compound, symmetry, functional, result
barium nickel ruthenium oxide Ba3NiRu2O9, No. 164, r2SCAN+U, elastic constant C11 271 GPa; elastic constant C12 96.1 GPa; elastic constant C13 87.5 GPa; elastic constant C33 282 GPa; elastic constant C44 77.5 GPa; elastic constant C14 12.2 GPa
yttrium tantalum carbide YTa4C4, No. 87, r²SCAN, elastic constant C11 438 GPa; elastic constant C12 104 GPa; elastic constant C13 118 GPa; elastic constant C33 589 GPa; elastic constant C44 142 GPa; elastic constant C66 154 GPa
YVSbO6, No. 9, r2SCAN+U, elastic constant C46 -23.9 GPa
Ag6InBr12, R-3, r2SCAN+rVV10, elastic constant C15 0.6 GPa
Ag2ZnFeF7, Imma, r2SCAN+U, elastic constant C44 28.2 GPa; elastic constant C55 24.5 GPa; elastic constant C66 31.9 GPa
potassium calcium scandium chloride KCaScCl6, No. 163, r2SCAN+rVV10, elastic constant C11 40.9 GPa; elastic constant C12 22.9 GPa; elastic constant C13 13.4 GPa; elastic constant C33 16.8 GPa; elastic constant C44 9.8 GPa; elastic constant C15 4.5 GPa
KCr(C2O4)2·2H2O, No. 12, r2SCAN+U, elastic constant C11 34.0 GPa; elastic constant C12 17.6 GPa; elastic constant C13 14.4 GPa; elastic constant C22 56.1 GPa; elastic constant C23 11.8 GPa; elastic constant C33 47.9 GPa
LiHg3, P63/mmc, r²SCAN, elastic constant C11 39.4 GPa; elastic constant C12 27.2 GPa; elastic constant C13 25.8 GPa; elastic constant C33 44.6 GPa; elastic constant C44 7.8 GPa
calcium silver nitride Ca6Ag16N, No. 229, r²SCAN, elastic constant C11 102 GPa; elastic constant C12 59.8 GPa; elastic constant C44 33.7 GPa
intermetallic CaAuInGa, No. 36, r²SCAN, elastic constant C44 43.4 GPa; elastic constant C55 56.0 GPa; elastic constant C66 30.8 GPa
CaMgP2O7, No. 2, r²SCAN, elastic constant C11 154 GPa; elastic constant C12 58.5 GPa; elastic constant C13 51.2 GPa; elastic constant C22 199 GPa; elastic constant C23 49.2 GPa; elastic constant C33 95.6 GPa
C4H10BaN8O6, P-1, r2SCAN+rVV10, elastic constant C44 10.3 GPa; elastic constant C55 11.2 GPa; elastic constant C66 18.0 GPa; elastic constant C14 -3.9 GPa; elastic constant C15 3.7 GPa; elastic constant C16 -2.2 GPa